Simulation summary

Compound & Space group & System & Method & Remark & Result \\
\hline
BaGe2Li & No. 62 & DFT-r2SCAN optimised structure, b0 < a0 < c0 & HSE06 + Boltzmann transport with a constant mean free path & the same calculation in r2SCAN missed its lab check; the mean Hall coefficient's sign depends on the scattering that is assumed; so anisotropic that a polycrystal's value can lie far from the mean & ordinary weak-field Hall coefficient at 295 K (negative if electron-like) (field along a) -4.78 ×10⁻¹⁰ m³/C; ordinary weak-field Hall coefficient at 295 K (negative if electron-like) (field along b) -7.79 ×10⁻¹⁰ m³/C; ordinary weak-field Hall coefficient at 295 K (negative if electron-like) (field along c) -0.212 ×10⁻¹⁰ m³/C; ordinary weak-field Hall coefficient at 295 K (negative if electron-like) (averaged over directions) -4.26 ×10⁻¹⁰ m³/C \\
Al3CuLa & No. 107 & r2SCAN lattice parameters and atomic positions & PBEsol + Boltzmann transport with a constant mean free path & the same calculation in r2SCAN missed its lab check & ordinary weak-field Hall coefficient at 295 K (negative if electron-like) (field along a) 4.19 ×10⁻¹⁰ m³/C; ordinary weak-field Hall coefficient at 295 K (negative if electron-like) (field along c) 4.43 ×10⁻¹⁰ m³/C; ordinary weak-field Hall coefficient at 295 K (negative if electron-like) (averaged over directions) 4.27 ×10⁻¹⁰ m³/C \\
In3La & No. 221 & - & r2SCAN + Boltzmann transport with electron-phonon scattering & this method missed its lab check on Hall coefficients for a constant mean free path & ordinary weak-field Hall coefficient at 295 K (negative if electron-like) -2.92 ×10⁻¹⁰ m³/C; phonon-limited Hall mobility at 295 K 16 cm²/(V s) \\
IrSiTi & No. 62 & DFT-r2SCAN optimised structure, b0 < a0 < c0 & r2SCAN with spin–orbit coupling + Boltzmann transport with a constant mean free path & the same calculation in r2SCAN missed its lab check; a component's sign depends on the scattering that is assumed & ordinary weak-field Hall coefficient at 295 K (negative if electron-like) (field along a) -1.41 ×10⁻¹⁰ m³/C; ordinary weak-field Hall coefficient at 295 K (negative if electron-like) (field along b) -0.669 ×10⁻¹⁰ m³/C; ordinary weak-field Hall coefficient at 295 K (negative if electron-like) (field along c) -1.63 ×10⁻¹⁰ m³/C; ordinary weak-field Hall coefficient at 295 K (negative if electron-like) (averaged over directions) -1.24 ×10⁻¹⁰ m³/C \\